With r2SCAN+U, we obtain for trigonal BiF6LiMn [P-31c] a mean Mn spin moment together with the spin it induces in its surroundings of 5 Bohr magnetons. With r2SCAN meta-GGA, we obtain for InHfRuO6 [P42nm] a mean Ru spin moment together with the spin it induces in its surroundings of 2.92 Bohr magnetons. Calculations on tetragonal Br4F2K2V [I4/mmm] with r2SCAN+U+rVV10 yield a mean V spin moment together with the spin it induces in its surroundings of 1 Bohr magnetons. With r2SCAN+U, we obtain for monoclinic Eu2O6TaY [P2_1/c] a mean Eu spin moment together with the spin it induces in its surroundings of 6.99 Bohr magnetons. With r2SCAN meta-GGA, we obtain for rhombohedral CdF6Re [R-3] a mean Re spin moment together with the spin it induces in its surroundings of 3 Bohr magnetons. With r2SCAN+U, we obtain for monoclinic FeNa4O6Sb [C2] a mean Fe spin moment together with the spin it induces in its surroundings of 5 Bohr magnetons. Calculations on CaCuMg6O8 [P4/mmm] with r2SCAN+U yield a mean Cu spin moment together with the spin it induces in its surroundings of 1 Bohr magnetons. With r2SCAN meta-GGA, we obtain for tetragonal Gd2O5Se2Zr2 [I4/mmm] a mean Gd spin moment together with the spin it induces in its surroundings of 7 Bohr magnetons. With r2SCAN+U+rVV10, we obtain for monoclinic CoO2 [C2/m] a mean Co spin moment together with the spin it induces in its surroundings of 1 Bohr magnetons. With r2SCAN+U, we obtain for cubic EuH6IrNa [F-43m] a mean Eu spin moment together with the spin it induces in its surroundings of 7 Bohr magnetons. Calculations on orthorhombic MnO4Sb [Cmmm] with r2SCAN meta-GGA yield a mean Mn spin moment together with the spin it induces in its surroundings of 3.94 Bohr magnetons. Calculations on double perovskite CuO6Sr2W with r2SCAN meta-GGA yield a mean Cu spin moment together with the spin it induces in its surroundings of 0.95 Bohr magnetons. Calculations on RbPbCrCl6 [P312] with r2SCAN+U+rVV10 yield a mean Cr spin moment together with the spin it induces in its surroundings of 3 Bohr magnetons. With r2SCAN+U, we obtain for double perovskite Ba2MoNiO6 a mean Ni spin moment together with the spin it induces in its surroundings of 2 Bohr magnetons. With r2SCAN+rVV10, we obtain for C10H8MnO6 [C2/c] a mean Mn spin moment together with the spin it induces in its surroundings of 5 Bohr magnetons. With r2SCAN meta-GGA, we obtain for tetragonal CoCuNSr2 [P4/mmm] a mean Co spin moment together with the spin it induces in its surroundings of 0.78 Bohr magnetons. With r2SCAN meta-GGA, we obtain for pyrite-type NiS2 a mean Ni spin moment together with the spin it induces in its surroundings of 1.72 Bohr magnetons. Calculations on MnTiO3 [R3c] with r2SCAN+U yield a mean Mn spin moment together with the spin it induces in its surroundings of 5 Bohr magnetons. With r2SCAN meta-GGA, we obtain for tetragonal F8HgLi2Tl [I-4m2] a mean Hg spin moment together with the spin it induces in its surroundings of 1 Bohr magnetons. Calculations on Ra2YIrO6 [Fm-3m] with r2SCAN meta-GGA yield a mean Ir spin moment together with the spin it induces in its surroundings of 1.98 Bohr magnetons. With r2SCAN+rVV10, we obtain for tetragonal Cl7Cs3Os [P4/mbm] a mean Os spin moment together with the spin it induces in its surroundings of 2 Bohr magnetons. Calculations on orthorhombic CaMnNaO4 [Cmcm] with r2SCAN+U yield a mean Mn spin moment together with the spin it induces in its surroundings of 2 Bohr magnetons. With r2SCAN+U+rVV10, we obtain for monoclinic Cl4CoKTl [P2_1/m] a mean Co spin moment together with the spin it induces in its surroundings of 3 Bohr magnetons. Calculations on monoclinic Cu2MnO5 [C2/m] with r2SCAN meta-GGA yield a mean Mn spin moment together with the spin it induces in its surroundings of 0.79 Bohr magnetons. Calculations on tetragonal MgMnTe2 [P-4m2] with r2SCAN meta-GGA yield a mean Mn spin moment together with the spin it induces in its surroundings of 4.89 Bohr magnetons. With r2SCAN+U, we obtain for monoclinic CuLaO6RuSr [Pc] a mean Cu spin moment together with the spin it induces in its surroundings of 1 Bohr magnetons and a mean Ru spin moment together with the spin it induces in its surroundings of 3 Bohr magnetons. With r2SCAN+U, we obtain for triclinic Na4O4V [P-1] a mean V spin moment together with the spin it induces in its surroundings of 1 Bohr magnetons. Calculations on EuRh3B2 [P6/mmm] with r2SCAN+U yield a mean Eu spin moment together with the spin it induces in its surroundings of 7.05 Bohr magnetons. Calculations on trigonal F2O6PdS2 [P-3] with r2SCAN+rVV10 yield a mean Pd spin moment together with the spin it induces in its surroundings of 2 Bohr magnetons. Calculations on triclinic CaCl8IrLi2 [P-1] with r2SCAN+rVV10 yield a mean Ir spin moment together with the spin it induces in its surroundings of 1 Bohr magnetons. With r2SCAN meta-GGA, we obtain for trigonal BiO6Ru2 [P-31m] a mean Ru spin moment together with the spin it induces in its surroundings of 2.36 Bohr magnetons. Calculations on orthorhombic F7KVZr [Pnna] with r2SCAN+U yield a mean V spin moment together with the spin it induces in its surroundings of 3 Bohr magnetons.